1. corundum (Al₂O₃), Zn_Al-Zn_Al associate, q = 0, S = 1, ~C_i: hybrid DFT (HSE06) (remark: HSE06, which gave the structure, may spread the hole too far) net unpaired spin on all aluminum atoms combined -0.03 electrons, net unpaired spin on all oxygen atoms combined 1.90 electrons, net unpaired spin on all zinc atoms combined 0.13 electrons